DFT results

Crystal	System	Method	Remark	out-of-plane polar shift between the cation and anion sublattices at cation layer 8 [Å]
short-circuited Mo(110)/Pca2_1-Hf0.5Zr0.5O2(001)/Mo(110) heterostructure	8 cation planes thick, ordered alloy, bcc Mo strained to fit the film, abrupt single-domain model, polarization counted from cubic fluorite, with V in place of all the outermost cations and 1/2 O added for each outermost cation at its top interface, polarized toward the top interface, planes counted from the interface that the polarization points away from	r²SCAN+rVV10	not checked against measurements	0.22
short-circuited Mo(110)/Pca2_1-HfO2(001)/Mo(110) heterostructure	8 cation planes thick, bcc Mo strained to fit the film, abrupt single-domain model, polarization counted from cubic fluorite, with 1 O added for each outermost cation at its top interface, polarized toward the top interface, planes counted from the interface that the polarization points away from	r²SCAN+rVV10	not checked against measurements	0.27